Simulation summary

Calculations on VCs<sub>2</sub>Cl<sub>4</sub>Br<sub>2</sub> (I4/mmm) with PBEsol yield a DOS near E<sub>F</sub> (about ±0.4 eV) of 0.453 states/eV per atom, a spin polarization ratio near the Fermi energy of 99.18 % and a maximum spin magnetic moment on a single atom of 0.978 Bohr magnetons.
With vdW-DF2, we obtain for La5Ag2Sb (I4/mcm) a DOS near E<sub>F</sub> (about ±0.4 eV) of 1.410 states/eV per atom.
With MACE-MPA-0 (machine-learned potential), we obtain for Pt<sub>2</sub>CoW (I4/mmm) an elastic stiffness coefficient c<sub>44</sub> of 161.5 GPa, a Poisson's ratio (Voigt–Reuss–Hill average) of 0.300, a longitudinal acoustic velocity (polycrystalline average) of 5.054 km s⁻¹, an isotropic aggregate V<sub>S</sub> of 2.704 km s⁻¹ and a Debye temperature derived from elastic moduli of 369.1 K.
With PBEsol, we obtain for a neutral Vac<sub>As</sub> center (site 3 of 5) in Al<sub>3</sub>Ga<sub>2</sub>As<sub>5</sub> (Cm) (calculated in a cell of 30 atoms) (remark: doubtful) a total magnetic moment per cell of 0.256 Bohr magnetons and a maximum spin magnetic moment on a single atom of 0.027 Bohr magnetons.
Calculations on the (0 0 1) facet of RuNbP (Pnma) (film thickness 14.3 Å) with HSE06 yield a computed E<sub>g</sub> of 0.0 eV.
Calculations on Rh<sub>4</sub>Mn<sub>4</sub>ZrHf<sub>3</sub>Ge<sub>4</sub> (P-43m) with r2SCAN yield a heat of formation of -0.4 eV/atom.
Calculations on the (11-20) facet of CsIBr<sub>2</sub> (R-3m) (film thickness 9.6 Å) with rev-vdW-DF2 yield a VBM depth below vacuum of 5.9 eV.
Calculations on the (10-10) facet of ScKSe<sub>2</sub> (P-3m1) (film thickness 13.6 Å) with LDA yield a VBM depth below vacuum of 5.1 eV.
With r2SCAN, we obtain for the (0001) facet of Al<sub>2</sub>Nb<sub>2</sub>Ti<sub>3</sub> (R-3m) (film thickness 20.0 Å) a DOS near E<sub>F</sub> (about ±0.2 eV) of 1.113 states/eV per atom.
Calculations on Ga<sub>2</sub>In<sub>2</sub>TeS<sub>3</sub> (Fmm2) with MACE-MPA-0 (machine-learned potential) yield a heat of formation of -0.5 eV/atom.
Calculations on VHfCr<sub>2</sub>N<sub>4</sub> (R3m) with r2SCAN (remark: doubtful) yield a magnetization M of 0.9 μB/atom.
Calculations on an As<sub>Zn</sub> center (site 2 of 2) in 4H-ZnS (substitution level 1/16) with r2SCAN yield a substitution energy E<sub>sub</sub> of 4.3 eV.